- MgSb2O4 [P21/c]: r2SCAN average electron effective mass 0.92 m₀
- In3ICl2 [C2/m]: r2SCAN+rVV10 average electron effective mass 0.32 m₀
- InCrBr3 [C2/c]: r2SCAN+rVV10 average electron effective mass 3.31 m₀
- Zr2N2Se [P63/mmc]: r2SCAN average electron effective mass 0.43 m₀